Formula  Symmetry  Functional  Formation energy from the elements [eV atom⁻¹]
ZrV2O7  R-3m  r²SCAN+U  -2.79